N2H4* → NH2NH* + H* on Ru(0001) at a DMPD precoverage of 1.3 nm⁻², 1.59 nm² cell, dmpd: 2,4-dimethylpentadienyl / RPBE//rev-vdW-DF2 (remark: any barrier to entering the layer is left out) / ETS − E(gas-phase reactant): 0.42 eV
reaction Rh(MeCp)(chd)* → Rh(cyclo[C(CH2)CHCHCHCH])(chd)* + H* on Rh(100), chd: 1,3-cyclohexadiene / r2SCAN+rVV10//rev-vdW-DF2 (remark: the same calculation in rev-vdW-DF2 missed its lab check) / ETS − E(gas-phase reactant): -1.88 eV
H elimination from Mo((CH3)3CN)2Cl2* to Mo(CH3C(CH2)(CH3)N)((CH3)3CN)Cl2* + H* on the Al-covered (14.3 per nm²) (110) face of molybdenum, cell cross-section 1.75 nm^2 / rev-vdW-DF2 (remark: this method missed its lab check on clean surfaces' barriers) / ETS − E(gas-phase reactant): -1.61 eV
dissociation of adsorbed CH3OH into CH2OH* and H* on Ir(211) bearing 1.6 hexafluoroacetylacetonate per nm², 1.82 nm² cell, hfac: hexafluoroacetylacetonate / rev-vdW-DF2 (remark: this method missed its lab check on clean surfaces' barriers; any barrier to entering the layer is left out) / ETS − E(gas-phase reactant): -0.96 eV
Cu(hfac)(cod)* → Cu(cyclo[CH2CH2CHCHCH2CHCHCH])(hfac)* + H* on θ-CuAl2(001), Al-terminated, + 3.8 C2H5/nm², 1.83 nm² cell, cod: 1,5-cyclooctadiene, hfac: hexafluoroacetylacetonate / optB88-vdW//rev-vdW-DF2 (remark: the same calculation in rev-vdW-DF2 missed its lab check on clean surfaces' barriers; the surface itself rearranges; the layer rearranges into a higher form than its reference, and a lower one may exist) / ETS − E(gas-phase reactant): -1.38 eV
reaction Al(Me-amd)I2* → AlI2* + Me-amd* on Al-terminated NiAl(100), Me-amd: N,N'-dimethylacetamidinate / optB88-vdW//rev-vdW-DF2 (remark: the same calculation in rev-vdW-DF2 missed its lab check; the surface itself rearranges; only an estimate, as no saddle converged; further bonds break past the saddle) / ETS − E(gas-phase reactant): -2.79 eV
Si3H8* → SiH3SiHSiH3* + H* on I-precovered, Si-terminated tetragonal MoSi2(112) (5.6 I/nm²), cell cross-section 1.24 nm^2 / optB88-vdW//rev-vdW-DF2 (remark: the same calculation in rev-vdW-DF2 missed its lab check on clean surfaces' barriers; the barrier may be far too high, as the path may not begin at the reactant's lowest pose; the surface itself rearranges; the layer rearranges into a higher form than its reference, and a lower one may exist; the search may have missed a lower arrangement of the layer) / ETS − E(gas-phase reactant): 0.76 eV / transition-state energy relative to that on the clean surface, both referenced to the gas phase: 0.94 eV